Calculated properties

HSE06 run on CoC8O4F4·4H2O (space group P-1), (011) surface, ending in F over H, from the bulk band edges finished: electron affinity = 3.0 eV
HSE06 run on Zn2SnGeAs4 (space group I-4), (001) surface, ending in half a plane of As over ZnGe, from the bulk band edges finished: electron affinity = 4.5 eV
r2SCAN+rVV10 run on monoclinic C₆H₅Br₃Se(010) surface (space group C2/c), terminated by half a plane of Br over 2 Se, from the bulk band edges finished: electron affinity = 4.8 eV
HSE06 run on tetragonal Cs₃NiF₇(210) surface (space group P4/mbm), terminated by 2 F over Cs, F, Cs, Ni (out of CsNiF), F and F, from the bulk band edges finished: electron affinity = 4.3 eV
r2SCAN run on warwickite MgGaO(BO₃), (001) facet, terminated by half a plane of O over Ga, from the bulk band edges finished: electron affinity = 3.8 eV
r2SCAN run on LaMo2SbO9 (space group C2/c), (010) surface, ending in 2 Sb over 2 O, 2 O and 6 O, from the bulk band edges finished: electron affinity = 3.0 eV
HSE06 run on tetragonal Sr₂CoN₂(001) surface (space group I4/mmm), terminated by Sr over N, from the bulk band edges finished: electron affinity = 0.6 eV
r2SCAN run on trigonal BaPdWO₆(112̄2) surface (space group P312), terminated by O over 2 O, from the bulk band edges finished: electron affinity = 4.7 eV
r2SCAN run on cubic MgSc₂O₄(100) surface (space group Fd3̄m), terminated by half a plane of Mg over Sc₂O₄, from the bulk band edges finished: electron affinity = 1.7 eV
HSE06 run on monoclinic Ba₂LaInSe₄(111) surface (space group P2/m), terminated by Se over Ba₂LaInSe₂, from the bulk band edges finished: electron affinity = 2.9 eV
HSE06 run on monoclinic SrZrSi₂O₇(302̄) surface (space group P2₁/c), terminated by SrZrSiO₄ over O, from the bulk band edges finished: electron affinity = 0.8 eV
r2SCAN+U run on monoclinic CaTiF₅(112̄) surface (space group C2/c), terminated by F over F and F, from the bulk band edges finished: electron affinity = 3.4 eV
r2SCAN run on orthorhombic BaAl₄O₇(100) surface (space group Pmn2₁), terminated by half a plane of BaO over Al, from the bulk band edges finished: electron affinity = 1.0 eV
r2SCAN+U run on monoclinic MnNbO₄(100) surface (space group C2/m), terminated by O over Nb, from the bulk band edges finished: electron affinity = 7.5 eV
HSE06 run on monoclinic HfS₃ (hafnium trisulfide) (space group P2₁/m), (101̄) facet, terminated by S over 2 S, from the bulk band edges finished: electron affinity = 4.3 eV
HSE06 run on orthorhombic tantalum(V) nitride(001) surface, terminated by half a plane of TaN over N, from the bulk band edges finished: electron affinity = 3.6 eV
r2SCAN run on In2S3 (space group R-3c), (0001) surface, ending in In over 3 S, from the bulk band edges finished: electron affinity = 5.9 eV
HSE06 run on Ga2SbAs (space group I-42d), (101) surface, ending in half a plane of Ga over Sb, from the bulk band edges finished: electron affinity = 3.9 eV
r2SCAN run on B2AsP (space group I-42d), (101) surface, ending in half a plane of B over As, from the bulk band edges finished: electron affinity = 3.8 eV
HSE06 run on monoclinic AgSbSO₂F₆(010) surface (space group P2₁/c), terminated by O (out of SO) over F, O, S (out of SO), 2 F, Ag (out of AgSb), Sb (out of AgSb), 2 F, O (out of SO), F, F, F, O, S (out of SO) and 2 F, from the bulk band edges finished: electron affinity = 5.2 eV
HSE06 run on tetragonal BiOS(101) surface (space group I4/mmm), terminated by Bi over O, from the bulk band edges finished: electron affinity = 3.3 eV
HSE06 run on monoclinic Ba₂Cd₂Sb₃(111) surface (space group C2/m), terminated by Ba over Cd, from the bulk band edges finished: electron affinity = 2.6 eV
HSE06 run on Y2MgMnO6 (space group C2/m), (111) surface, ending in O over O and O, from the bulk band edges finished: electron affinity = 3.1 eV
HSE06 run on GaSi3C3N (space group Pm), (10-1) surface, ending in Ga over C, from the bulk band edges finished: electron affinity = 2.9 eV
HSE06 run on calcite-type zinc carbonate(101̄4) surface, terminated by O over ZnCO, from the bulk band edges finished: electron affinity = 2.5 eV
r2SCAN run on orthorhombic MgZn₂S₃(110) surface (space group Cmc2₁), terminated by MgZnS₂ over Zn₂S₂, from the bulk band edges finished: electron affinity = 3.1 eV
r2SCAN run on Ca2SnO4 (space group Pbam), (010) surface, ending in O over Ca, from the bulk band edges finished: electron affinity = 1.8 eV
r2SCAN+rVV10 run on CdZn2Se3 (space group Cc), (33-1) surface, ending in CdZn2Se3 over CdZn2Se3, from the bulk band edges finished: electron affinity = 4.4 eV
HSE06 run on hexagonal molybdenum disilicide(101̄1) surface, terminated by 2 Si over Si, from the bulk band edges finished: electron affinity = 4.2 eV
r2SCAN+rVV10 run on cubic ordered InAs₀.₇₅P₀.₂₅(110) surface (space group P4̄3m), terminated by In₂As₂ over In₂AsP, from the bulk band edges finished: electron affinity = 4.8 eV
HSE06 run on AgGaO2 (space group Pna21), (110) surface, ending in O over Ga and O, from the bulk band edges finished: electron affinity = 5.8 eV
HSE06 run on tetragonal CuInGeSe₄(100) surface (space group I4̄), terminated by half a plane of Se over half a plane of Se and CuInGe, from the bulk band edges finished: electron affinity = 4.6 eV